{"compound": "Mn2Ga3", "space_group": "#83", "method": "Meep, on r2SCAN", "193 nm extinction ratio as a wire-grid polarizer [dB]": 16.9, "pass-axis transmittance of the wire grid at 193 nm [%]": 35}
{"compound": "Ca5(BO3)3F", "space_group": "#8", "method": "r2SCANh", "computed smallest direct band-gap energy Eg,dir [eV]": 5.78, "mass per unit volume [g/cm^3]": 2.92, "formation energy ΔEcp relative to the most competing phases [meV atom⁻¹]": 5}
{"compound": "AgMg2InS4", "space_group": "Pmn21", "system": "temperature: 300", "method": "r²SCAN", "κL along the highest-κ direction at 300 K (r2SCAN, BTE) [W m⁻¹ K⁻¹]": 2.87, "κL (avg., isotopically pure, 300 K, r2SCAN-BTE) [W m⁻¹ K⁻¹]": 2.48, "four-phonon contribution to the total scattering rate of heat-carrying phonons at 300 K (BTE, r2SCAN) [%]": 21.1, "r2SCAN BTE mean free path Λ50 at 50% thermal conductivity accumulation at 300 K [nm]": 77.8, "lattice thermal conductivity along the a axis at 300 K from the Boltzmann transport equation with r2SCAN [W m⁻¹ K⁻¹]": 2.87, "lattice thermal cond. κ_latt ∥ b (T = 300 K, r2SCAN, Boltzmann eq.) [W m⁻¹ K⁻¹]": 2.04}
{"compound": "zinc aluminum telluride (ZnAl2Te4)", "space_group": "#82", "method": "r²SCAN", "cell volume per atom [Å^3/atom]": 31.1}